DFT results

r²SCAN run on Li2TmMg6 [P-31m] (remark: 4f moments left out; the magnetic order is undecided) finished: largest atomic moment = 0.08 μB, magnetisation = 0.01 T, size of the spin polarisation at Fermi level = 6 %, lead of parallel spins over the best other order = 1 meV per magnetic atom
r2SCAN+rVV10 run on NH4FeCl3 [Cm] finished: largest atomic moment = 3.59 μB, magnetisation = 0.38 T, lead of parallel spins over the best other order = 13 meV per magnetic atom
r²SCAN run on SrTcCoSi2 [P4/nmm] (remark: the magnetic order is undecided) finished: largest atomic moment = 0.74 μB, magnetisation = 0.06 T, size of the spin polarisation at Fermi level = 1 %, lead of parallel spins over the best other order = -0.2 meV per magnetic atom
PBE run on Y2MnRh3 [R-3m] finished: largest atomic moment = 3.08 μB, magnetisation = 0.33 T, size of the spin polarisation at Fermi level = 7 %, lead of parallel spins over the best other order = 16 meV per magnetic atom
PBE run on Mn2VCl6 [R-3] finished: largest atomic moment = 4.32 μB, magnetisation = 0.35 T, lead of parallel spins over the best other order = -58.5 meV per magnetic atom
r²SCAN run on double perovskite Ba2EuSbO6 finished: largest atomic moment = 5.90 μB, magnetisation = 0.45 T, lead of parallel spins over the best other order = 1 meV per magnetic atom
PBE run on Cr2O3 [R-3c] finished: largest atomic moment = 2.22 μB, magnetisation = 0.00 T, lead of parallel spins over the best other order = -124 meV per magnetic atom; vs observed: ordered moment = 2.8 μB (for Cr, 4.2 K)
r2SCAN+U run on CsBaNiO3 [P2_1/m] finished: largest atomic moment = 1.79 μB, magnetisation = 0.00 T, lead of parallel spins over the best other order = -216 meV per magnetic atom
r2SCAN+U+rVV10 run on MnTiI2Cl2 [P2/m] finished: largest atomic moment = 4.46 μB, magnetisation = 0.00 T, lead of parallel spins over the best other order = -11 meV per magnetic atom
r2SCAN+rVV10 run on CdMnBr4 [R-3m] (remark: the magnetic order is undecided) finished: largest atomic moment = 4.51 μB, magnetisation = 0.00 T, lead of parallel spins over the best other order = 0.0 meV per magnetic atom
r²SCAN run on Na5Bi4Se9 [C2/m] (remark: the magnetic order is undecided) finished: largest atomic moment = 0.09 μB, magnetisation = 0.01 T, size of the spin polarisation at Fermi level = 12 %, lead of parallel spins over the best other order = 3 meV per magnetic atom
r²SCAN run on NpNiB4 [I4/mmm] (remark: the magnetic order is undecided) finished: largest atomic moment = 3.12 μB, magnetisation = 0.70 T, size of the spin polarisation at Fermi level = 38 %